DFT results

formula & case & theory & remark & result \\
\hline
am-InGaZnO$_4$ & Zn atom (neighbours O at 1.85, 1.89 and 1.93 Å; nearest metal Ga at 3.00 Å; 3.32 Å from the defect) at an O vacancy (charge +2; the missing O was bonded to 1 Ga and 2 Zn; nearest metals Zn at 1.9 Å, Ga at 2.1 Å, Zn at 2.6 Å, Zn at 2.8 Å and Zn at 3.3 Å) & LAK on r2SCAN geometries & such values missed their lab check; a learned potential made the glass & ⁶⁷Zn quadrupole coupling C_Q (eQV_zz/h) 46.8 MHz; asymmetry η$_Q$ of the quadrupole coupling tensor 0.44 \\
amorphous SiO$_2$ with 4.1 Si-CH$_3$ groups/nm² & surface Si atom (bonded to 2 O and C; 1.8 Å below the adsorbate-free surface's top heavy atom) beside reacted atomic H (turned into CH4 (with CH3 from the slab, with no bond to the surface)), surface concentration Γ = 0.69 nm⁻² & HSE06 ΔSCF on r2SCAN+rVV10 geometries & its lab check passed, but had no case like this; one small patch, and a learned potential made the glass; other products may be lower & Si 2p3/2 BE (vs. E$_{vac}$ of the adsorbate-free surface, one-point calibration to experiment) 106.93 eV; binding energy offset of the silicon 2p3/2 photoemission peak from the substrate's own peak -1.17 eV \\
elementary step Mo(CH$_3$)Cl* + * → Mo(CH$_3$)* + Cl* on Mo(110) & - & optB88-vdW//rev-vdW-DF2 & this method puts whole depositions too far uphill & reaction energy for separately adsorbed reactants and products 0.27 eV \\
(0001) surface of ruthenium carrying 6.0 Cl per nm² on the terrace & etch step *RuCl2 + *Cl → RuCl3(g) (the Ru is an adatom, and takes Cl from the terrace), periodic surface cell, 1.01 nm² in area & r2SCAN+rVV10 & not checked against measurements & reaction energy to the adsorbed product in its most stable configuration found -0.17 eV \\
hydroxylated monoclinic HfO2(-111), with 2.3 terminal OH and 2.3 bridging OH per nm² & C atom (bonded to O and 2 C, and to O of the surface) of intact adsorbed acetylacetone (enol), coverage 0.76 per nm² & r2SCAN+rVV10 & at best metastable, as a reacted form is lower; a bond of the surface opens & r(C-O) 1.48 angstrom; minimum C–C bond length 1.51 angstrom; d$_{max}$(C–C) 1.52 angstrom; C–O bond length to the surface 1.40 angstrom; height z (z = 0 at the top heavy atom of the adsorbate-free surface) 1.0 angstrom \\
diamond cubic Si & Pt$_\text{Si}$–H$_\text{i}$ complex, charge -1, C1 but nearly Cs symmetry, local vibrational mode: the highest of 3, mainly a stretch of Pt-H & DFT-r2SCAN & the ground state's spin is unsure & anharmonic fundamental frequency in the independent-mode approximation 1901 cm⁻¹; ν$_{anh}$(0→2) 3692 cm⁻¹; ν$_{anh}$(0→1) with D replacing H 1370 cm⁻¹; anharmonic isotopic frequency ratio ν_H/ν$_D$ 1.387; relative anharmonic shift from the harmonic wavenumber -5.5 % \\